| crystal | system | functional | remark | average bond length for the stretching mode [Å] |
|---|---|---|---|---|
| α-cristobalite SiO2(101) with 4.9 single silanols per nm² | band of the O-H stretch of weakly hydrogen-bonded OH bonded to Mg and Si (one mode per cell) at the reacting site after the step Mg-O-H* + Hf(NMe2)4 → Mg-O-Hf(NMe2)3* + HNMe2 (earlier: MgCp2 binds at O-H and loses Cp as CpH, then H2O replaces the grafted group's Cp with OH, releasing CpH), 1.6 nm² cell | rev-vdW-DF2 | the product may have lower forms | 0.985 |